Crystal & Method & CBO (Cd$_{0.375}$Mg$_{0.625}$S$_{0.625}$Se$_{0.375}$ − Zn$_{0.5}$Cd$_{0.5}$Se) [eV] & VBO (Zn$_{0.5}$Cd$_{0.5}$Se − Cd$_{0.375}$Mg$_{0.625}$S$_{0.625}$Se$_{0.375}$) [eV] & Theoretical band gap E$_{g}$ of Zn$_{0.5}$Cd$_{0.5}$Se [eV] & Theoretical band gap E$_{g}$ of Cd$_{0.375}$Mg$_{0.625}$S$_{0.625}$Se$_{0.375}$ [eV] \\
\hline
Zn0.5Cd0.5Se/Cd0.375Mg0.625S0.625Se0.375 on InP(001) & HSE06 + SOC & 0.448 & 0.747 & 1.75 & 2.95 \\